[mBJ] Pb₂Lu₂O₅ (P4/mmm), lattice fixed to that of Ba₂Lu₂O₅: mean electron effective mass = 0.37 electron masses
[LDA] BaMnAl₆ (P4/mmm): elastic constant C13 = 53.50 GPa, elastic constant C33 = 120.0 GPa, elastic constant C44 = 35.21 GPa, largest spin moment on one atom = 2.239 μB, magnetocrystalline anisotropy (positive for an easy axis) = -0.029 meV/atom, magnetocrystalline anisotropy per volume (positive for an easy axis) = -0.235 MJ/m³
[r²SCAN] Ru₅Ge (Cmmm): density of states within about 0.2 eV of the Fermi level = 1.035 states/eV per atom
[PBEsol] Eu₂MgZnAl₆ (C222), +1.5% (100) biaxial strain: spin polarisation near the Fermi level = 70.74 %, largest spin moment on one atom = 6.801 μB, energy relative to the unstrained cell = 3.877 meV/atom, mean in-plane stress, positive in tension = 1.984 GPa
[PET-OMAD-S (machine-learned potential)] RbAlBiH (R3m): volume = 28 Å³ per atom
[HSEsol+SOC] NbIr₂Co (Ama2): calculated band gap = 0.0 eV
[MACE-MPA-0 (machine-learned potential)] Co3RuNi4 (P4/mmm): formation energy = 0.1 eV per atom
[PBEsol] Ag₃AsSe₃ (R3c), lattice fixed to that of Ag₃AsS₃: calculated band gap = 0.0 eV